Simulation summary

Crystal, Symmetry, Method, Result
Rh3Se8, R-3, DFT (r2SCAN), mass density 7.16 g cm⁻³; energy above the lowest-energy combination of other phases -34 meV atom⁻¹; cohesive energy 3.78 eV per atom; DOS at EF 0.27 per eV per atom
YMgO, Cmce, DFT (r2SCAN), mass density 3.41 g cm⁻³; energy above the lowest-energy combination of other phases 66 meV atom⁻¹; cohesive energy 5.02 eV per atom; DOS at EF 0.17 per eV per atom
RbSnP, P63mc, r2SCAN+rVV10, mass density 4.21 g cm⁻³; energy above the lowest-energy combination of other phases -27 meV atom⁻¹; cohesive energy 3.06 eV per atom
Zr8Sn, I4/mmm, DFT (r2SCAN), mass density 6.83 g cm⁻³; energy above the lowest-energy combination of other phases 33 meV atom⁻¹; cohesive energy 5.57 eV per atom; DOS at EF 0.99 per eV per atom